Simulation summary

Compound	Space group	lab value	Functional	Remark	Result
TaB2	I41/amd	TaB2 (P6/mmm): resistivity = 14 μΩ cm	PBEsol + spin-orbit coupling	-	resistivity at 300 K 8.9 μΩ cm
KPt2Se3	R-3m	-	r²SCAN + spin-orbit coupling	The undoped crystal's own electrons and holes change the coefficient by 10 μV/K or more up to 10¹⁹ per cm³ at 900 K, and the second set's often at heavier doping and lower temperature too. Those values, of which some even have their sign reversed, hang on the gap, and on giving electrons and holes the same relaxation time. r2SCAN usually makes a gap too narrow. HSE06 gives these bands a gap of 1.44 eV	undoped carriers of each sign (600 K) 2.1e+16 per cm³; undoped carriers of each sign (900 K) 8.2e+17 per cm³
molybdenum(IV) telluride	P-6m2, No. 187	-	r²SCAN + spin-orbit coupling	The undoped crystal's own electrons and holes change the coefficient by 10 μV/K or more up to 10¹⁹ per cm³ at 900 K, and the second set's often at heavier doping and lower temperature too. Those values hang on the gap, and on giving electrons and holes the same relaxation time. r2SCAN usually makes a gap too narrow. HSE06 gives these bands a gap of 1.17 eV	undoped Seebeck coefficient (a, 600 K) -193 μV/K; undoped Seebeck coefficient (a, 900 K) -115 μV/K
Pt5AgSi	P4/mmm, No. 123	-	PBEsol + spin-orbit coupling	-	resistivity rise at 300 K 0.35 % per K; resistivity at 77 K 3.3 μΩ cm; resistivity of 8nm wire along best of three axes at 300 K 28 μΩ cm; current weighted mean free path at 300 K 8.0 nm; Drude lifetime at 300 K 13 fs; electronic thermal conductivity by Wiedemann Franz at 300 K 44 W/(m K)